First-principles data

## cubic Cu2O(111) with an orthorhombic AlGaN2(010) [wurtzite (10-10)] overlayer
r2SCAN+rVV10 results
interfacial work of separation: 2.38 J/m2
minimum distance across the interface d_min: 1.89 Å
interface dipole: 0.0264 eV

## P-3m1 Ta2C(0001) on C2/c CaGa4O7(100)
r2SCAN+rVV10 results
remark: this method failed a lab check: work of separation
interfacial work of separation: 3.21 J/m2

## AlxGa1−xSb (x = 0.1875)–InAs1−xSbx (x = 0.1875) heterointerface grown on InAs(001)
HSE06+SOC results
conduction band step from Al0.1875Ga0.8125Sb to InAs0.8125Sb0.1875: -0.994 eV
valence band step from InAs0.8125Sb0.1875 to Al0.1875Ga0.8125Sb: 0.295 eV
calculated energy gap of Al0.1875Ga0.8125Sb: 0.810 eV
calculated energy gap of InAs0.8125Sb0.1875: 0.112 eV

## P-3m1 Mg3Sb2(0001) on Cmcm Sr2Ta2O7(010)
r2SCAN+rVV10 with HSE06 band edges results
valence band step from Sr2Ta2O7 to Mg3Sb2: 4.32 eV
conduction band step from Sr2Ta2O7 to Mg3Sb2: 0.484 eV

## hexagonal Ti(10-10) with a cubic FeRh(100) overlayer
r2SCAN+rVV10 results
interfacial work of separation: 5.56 J/m2
minimum distance across the interface d_min: 2.38 Å
contact potential difference: 0.356 eV

## hexagonal Ti3SiC2(0001)/cubic BAs(110) contact
r2SCAN+rVV10 with HSE06 band edges results
remark: this method failed a lab check: a barrier's change between two metals on one substrate
n-type Schottky barrier height: 1.17 eV
p-type Schottky barrier height: 0.589 eV

## trigonal Si3N4(10-10) on a monoclinic SrNb2O6(010) substrate
r2SCAN+rVV10 with HSE06 band edges results
valence band step from SrNb2O6 to Si3N4: 0.748 eV
conduction band step from SrNb2O6 to Si3N4: 2.38 eV

## monolayer MoSi2N4 on Ti(10-10)
r2SCAN+rVV10 results
work of separation without relaxation: 0.781 J/m2
interlayer distance: 2.31 Å
WF of the contact: 3.97 eV
change in vacuum level upon adsorption of the 2D material: -0.552 eV